DFT results

With LDA, we obtain for intermetallic MgAlScCd in I4/mmm (remark: doubtful: it includes the strain energy of another functional's geometry) an energy of mixing from Mg2ScCd and Al2ScCd in the I4/mmm structure of 25.64 meV/atom. Calculations on Mg3AlSc2Cd2 in Immm with r2SCAN-L (remark: doubtful: the cell and its end members may not have kept one structure) yield an energy of mixing from Mg2ScCd and Al2ScCd in the I4/mmm structure of -28.71 meV/atom. With r2SCAN-L, we obtain for intermetallic MgAl₃Sc₂Cd₂ in Immm (remark: doubtful: the cell and its end members may not have kept one structure) an energy of mixing from Mg2ScCd and Al2ScCd in the I4/mmm structure of 13.78 meV/atom.